First-principles data

| formula | method | remark | result |
|---|---|---|---|
| the reaction CH3C(C)C(CH2)CH3* → CH3C(CH2)C(C)CH2* + H* on Ru(10-15) | harmonic transition-state theory on r2SCAN+rVV10//rev-vdW-DF2 | the same calculation in rev-vdW-DF2 missed its lab check on barriers | log10 of the forward rate constant in s⁻¹ (200 °C) 12.0; log10 of the forward rate constant in s⁻¹ (300 °C) 12.1; log10 of the forward rate constant in s⁻¹ (400 °C) 12.2; log10 of the backward rate constant in s⁻¹ (300 °C, per site at unit coverages) 7.4 |
| N2H4* + Cl* -> NH2NH* + HCl* on Rh (211) | harmonic transition-state theory on RPBE//rev-vdW-DF2 | freeing the products takes more than this barrier; a reactant or product has no intact minimum | log10 of the forward rate constant in s⁻¹ (200 °C, per site at unit coverages) 0.1; log10 of the forward rate constant in s⁻¹ (300 °C, per site at unit coverages) 2.6; log10 of the forward rate constant in s⁻¹ (400 °C, per site at unit coverages) 4.3 |
| CH2C(C)O* + O* -> CHC(C)O* + OH* on Mo (321) | harmonic transition-state theory on rev-vdW-DF2 | this method missed its lab check on barriers | log10 of the forward rate constant in s⁻¹ (200 °C, per site at unit coverages) 0.4; log10 of the forward rate constant in s⁻¹ (300 °C, per site at unit coverages) 2.5; log10 of the forward rate constant in s⁻¹ (400 °C, per site at unit coverages) 4.1; log10 of the backward rate constant in s⁻¹ (300 °C, per site at unit coverages) 4.9 |
| surface reaction SiBrCH3_ads → CH3_ads + SiBr_ads on tetragonal WSi2(112), Si termination | harmonic transition-state theory on optB88-vdW//rev-vdW-DF2 | the same calculation in rev-vdW-DF2 missed its lab check on barriers; a much lower path may exist | log10 of the forward rate constant in s⁻¹ (200 °C) -2.4; log10 of the forward rate constant in s⁻¹ (300 °C) 0.2; log10 of the forward rate constant in s⁻¹ (400 °C) 2.1; log10 of the backward rate constant in s⁻¹ (300 °C, per site at unit coverages) -1.1 |
| reaction Hf(N(CH3)2)(Cp)* → Hf(Cp)* + N(CH3)2* on Si-terminated HfSi(210) (axes b < c < a) | harmonic transition-state theory on RPBE//rev-vdW-DF2 | - | log10 of the forward rate constant in s⁻¹ (200 °C) -1.5; log10 of the forward rate constant in s⁻¹ (300 °C) 1.1; log10 of the forward rate constant in s⁻¹ (400 °C) 3.0; log10 of the backward rate constant in s⁻¹ (300 °C, per site at unit coverages) 6.1 |
| *CH3O → *CH3 + *O over Ir(211) | harmonic transition-state theory on rev-vdW-DF2 | this method missed its lab check on barriers | log10 of the forward rate constant in s⁻¹ (200 °C) -1.6; log10 of the forward rate constant in s⁻¹ (300 °C) 1.0; log10 of the forward rate constant in s⁻¹ (400 °C) 2.8; log10 of the backward rate constant in s⁻¹ (300 °C, per site at unit coverages) -6.1 |
| Pt(CH3)2(CO)2* → Pt(CH3)(CO)2* + CH3* reaction on silicon-terminated PtSi(011) (axes b < a < c) | harmonic transition-state theory on optB88-vdW//rev-vdW-DF2 | the same calculation in rev-vdW-DF2 missed its lab check on barriers; it probably has a faster way to split | log10 of the forward rate constant in s⁻¹ (200 °C) 8.5; log10 of the forward rate constant in s⁻¹ (300 °C) 9.1; log10 of the forward rate constant in s⁻¹ (400 °C) 9.6; log10 of the backward rate constant in s⁻¹ (300 °C, per site at unit coverages) -3.3; log10 of the reaction probability per collision from the gas (300 °C) 0.0 |
| decomposition of the OH adsorbate to H and O adatoms on silicon-terminated NiSi2(111) | harmonic transition-state theory on r2SCAN+rVV10//rev-vdW-DF2 | the same calculation in rev-vdW-DF2 missed its lab check on barriers | log10 of the forward rate constant in s⁻¹ (200 °C) -3.7; log10 of the forward rate constant in s⁻¹ (300 °C) -0.9; log10 of the forward rate constant in s⁻¹ (400 °C) 1.1; log10 of the backward rate constant in s⁻¹ (300 °C, per site at unit coverages) 6.1 |